Task: estimate the DFT (r2SCAN) result for BaNd2CuO5 (P4/mbm).
Answer: E$_{form}$ -2.88 eV/atom

Q: What does phonons at Γ and the response to a field (r²SCAN) give for CuIn5Se4S4 (P-42m)?
A: The low-frequency dielectric constant used as input to AMSET is 11.4 and the effective polar optical phonon energy is 22 meV.